Calculated properties

LaRhSbO (P4/nmm)
functional: r²SCAN
unscreened free-carrier plasma energy ħω_p: 3.03 eV
minimum unscreened plasma energy over polarizations: 0.38 eV
lowest plasmon energy: 3.84 eV
width of the transparent window on the high-energy side of the plasmon: 0.00 eV
opaque-surface solar absorptance α_sol: 60 %
daylight transmission at 10 nm thickness: 36 %

C8H7IO (Cc)
functional: r2SCAN+rVV10
electric field gradient Vzz at O: -17.5 ×10²¹ V/m²
asymmetry parameter η of the O EFG tensor: 0.23
O quadrupolar coupling constant CQ (absolute value): 10.9 MHz
highest nuclear quadrupole resonance frequency of oxygen: 3.22 MHz
electric field gradient Vzz at I: 111 ×10²¹ V/m²
asymmetry parameter η of the I EFG tensor: 0.12

intermetallic RhPtCuZn (F-43m)
functional: r²SCAN
optical absorption per unit volume of a small spherical particle in water between 400 and 700 nm: 16 μm²/μm³
optical absorption per unit volume of a small spherical particle in water between 700 and 1350 nm: 5.6 μm²/μm³

intermetallic Y2Au4Zn5 (Fmmm)
functional: r²SCAN
avg. Bader charge (Y): 1.79 e
avg. Bader charge (Au): -1.05 e
avg. Bader charge (Zn): 0.12 e